We ran PBEsol ΔSCF on r2SCAN+rVV10 geometries on a Si atom (in Cl2Si; bonded to 2 Cl, and to 2 N of the surface) of reacted SiCl4 (split into Cl2Si (on N) and 2 × Cl (on Si)) on bare (10-10) β-Si3N4 (coverage 0.76 × 10¹⁴ cm⁻²) (remark: its lab check passed, but had no case like this; other products may be lower) and found that its Si 2p3/2 binding energy (referenced to the vacuum level of the adsorbate-free surface, calibrated to one measured line) is 108.33 eV and its silicon 2p3/2 core-electron binding energy shift (ΔCEBE) from the same level in the substrate is 1.05 eV. When a surface Si atom (bonded to 3 Si, and to C of the adsorbate; 1.4 Å below the adsorbate-free surface's top heavy atom) beside reacted AlEt3 (split into C4H10AlF (with F from the slab, on F) and C2H5 (on Si)) on Si(100)-(2×1), with one F on each dimer atom (coverage 0.85 per nm²) is calculated with HSE06 ΔSCF on r2SCAN+rVV10 geometries (remark: its lab check passed, but had no case like this; other products may be lower), the Si 2p3/2 binding energy (referenced to the vacuum level of the adsorbate-free surface, calibrated to one measured line) is 105.77 eV and the silicon 2p3/2 core-electron binding energy shift (ΔCEBE) from the same level in the substrate is 0.05 eV. When a Si atom (in a molecule with no bond to the surface; bonded to H and 3 N) of intact adsorbed SiH(NMe2)3 on low-cristobalite SiO2 (101) facet carrying trimethylsilyloxy groups at 2.4/nm² and OH at 2.4/nm² (coverage 0.61 × 10¹⁴ cm⁻²) is calculated with r2SCAN ΔSCF on r2SCAN+rVV10 geometries (remark: its lab check passed, but had no case like this; one of several forms of this termination), the Si 2p3/2 binding energy (referenced to the vacuum level of the adsorbate-free surface, calibrated to one measured line) is 105.85 eV, the silicon 2p3/2 core-electron binding energy shift (ΔCEBE) from the same level in the substrate is -1.99 eV, the initial-state contribution to the Si 2p3/2 core-level shift relative to the substrate peak is -1.54 eV and the Si 2p3/2 final-state shift vs. the substrate line is -0.45 eV. We ran r2SCAN ΔSCF on r2SCAN+rVV10 geometries on a Si atom (bonded to O and 3 C) of intact adsorbed SiMe3(OH) on bare Mo(110) (coverage 0.89 per nm²) (remark: its lab check passed, but had no case like this; the hole is probably overscreened in this small cell) and found that its Si 2p3/2 core-level binding energy (CLBE, Fermi-level reference, aligned to one measured peak) is 101.63 eV. We ran HSE06 ΔSCF on r2SCAN+rVV10 geometries on a surface Si atom (bonded to O, Si and Ge, and to O of the adsorbate; 1.3 Å below the adsorbate-free surface's top heavy atom) beside reacted N2O (split into N2 (with no bond to the surface) and O (on Si)) on Si0.5Ge0.5(100), with OH on each dimer's Si and H on its Ge, on alternate sides of the row (coverage 0.82 per nm²) (remark: one random arrangement of the alloy; other products may be lower) and found that its Si 2p3/2 binding energy (referenced to the vacuum level of the adsorbate-free surface, calibrated to one measured line) is 105.34 eV and its silicon 2p3/2 core-electron binding energy shift (ΔCEBE) from the same level in the substrate is 1.60 eV. We ran HSE06 ΔSCF on r2SCAN+rVV10 geometries on a Si atom (in C4H13N2Si; bonded to H and 2 N, and to O of the surface) of the adsorbed product of the step O-H* + SiH(NMe2)3 → O-SiH(NMe2)2* + HNMe2 on hydroxylated wurtzite ZnO(0001) surface with 5.6 OH per nm² in bridge sites (coverage 0.92 × 10¹⁴ cm⁻²) (remark: its lab check passed, but had no case like this; the slab has an unscreened polarization field; the slab's own field lowers the top's lines by roughly 0.2 eV against the substrate's; the product may have lower forms) and found that its Si 2p3/2 binding energy (referenced to the vacuum level of the adsorbate-free surface, calibrated to one measured line) is 104.69 eV. We ran PBEsol ΔSCF on r2SCAN+rVV10 geometries on a surface Si atom (bonded to 3 Co and 3 Si, and to Cl of the adsorbate; level with the adsorbate-free surface's top heavy atom) beside intact adsorbed WCl5 on adsorbate-free (111) surface of CoSi2 with Si/Co/Si as its top three atomic layers (coverage 0.91 × 10¹⁴ cm⁻²) (remark: its lab check passed, but had no case like this; may be in another magnetic state; at best metastable, as a reacted form is lower) and found that its Si 2p3/2 core-level binding energy (CLBE, Fermi-level reference, aligned to one measured peak) is 99.76 eV and its silicon 2p3/2 core-electron binding energy shift (ΔCEBE) from the same level in the substrate is 0.19 eV. When a Si atom (bonded to 2 H and 2 I, and to Al of the surface) of intact adsorbed SiH2I2 on bare Al(111) (coverage 0.91 per nm²) is calculated with PBEsol ΔSCF on r2SCAN+rVV10 geometries (remark: its lab check passed, but had no case like this), the Si 2p3/2 core-level binding energy (CLBE, Fermi-level reference, aligned to one measured peak) is 100.05 eV. When a surface Si atom (bonded to 4 Ni and Si, and to C of the adsorbate; level with the adsorbate-free surface's top heavy atom) beside intact adsorbed CoCp2 on clean (010)-oriented NiSi surface (Pnma convention, b shorter than a and c) (coverage 0.89 × 10¹⁴ cm⁻²) is calculated with r2SCAN ΔSCF on r2SCAN+rVV10 geometries (remark: its lab check passed, but had no case like this; the thin slab distorts; the surface is metastable, as it has a lower form; partly dissociated, with a bond stretched by over 18%; a bond of the surface opens), the Si 2p3/2 core-level binding energy (CLBE, Fermi-level reference, aligned to one measured peak) is 99.43 eV, the silicon 2p3/2 core-electron binding energy shift (ΔCEBE) from the same level in the substrate is -0.13 eV, the initial-state contribution to the Si 2p3/2 core-level shift relative to the substrate peak is -0.10 eV and the Si 2p3/2 final-state shift vs. the substrate line is -0.03 eV. We ran r2SCAN ΔSCF on r2SCAN+rVV10 geometries on a Si atom (bonded to 2 H and 2 I, and to 4 W of the surface) of intact adsorbed SiH2I2 on pristine W(110) (coverage 0.88 × 10¹⁴ cm⁻²) (remark: its lab check passed, but had no case like this; at best metastable, as a reacted form is lower) and found that its Si 2p3/2 core-level binding energy (CLBE, Fermi-level reference, aligned to one measured peak) is 100.32 eV. We ran HSE06 ΔSCF on r2SCAN+rVV10 geometries on a Si atom (bonded to N and 3 C) of intact adsorbed SiMe3(NMe2) on bare zinc-blende ZnS(110) (coverage 0.82 × 10¹⁴ cm⁻²) (remark: its lab check passed, but had no case like this) and found that its Si 2p3/2 binding energy (referenced to the vacuum level of the adsorbate-free surface, calibrated to one measured line) is 106.35 eV. When a Si atom (bonded to F and 3 C) of intact adsorbed SiMe3F on amorphous HfO2 with 6.7 OH groups/nm² (coverage 0.84 × 10¹⁴ cm⁻²) is calculated with r2SCAN ΔSCF on r2SCAN+rVV10 geometries (remark: its lab check passed, but had no case like this; one small patch, and a learned potential made the glass), the Si 2p3/2 binding energy (referenced to the vacuum level of the adsorbate-free surface, calibrated to one measured line) is 106.60 eV.